Calculated properties

1. HfCd$_2$In (P4/mmm): r²SCAN average QTAIM charge of Hf 1.24 e, average QTAIM charge of Cd -0.38 e, average QTAIM charge of In -0.48 e
2. BaNd$_2$CuO$_5$ (P4/mbm): HSE (remark: 4f moments left out) maximum magnitude of the atomic-sphere moment μ(Cu) 0.69 Bohr magnetons
3. Pd$_2$MnGa (I4/mmm): r²SCAN largest local spin moment inside an integration sphere 4.11 Bohr magnetons
4. CsAlSe2 (C2/c): r2SCAN+rVV10 E_above_hull 0.0 meV/atom, cohesion energy 3.87 eV/atom, theoretical density 3.97 g cm⁻³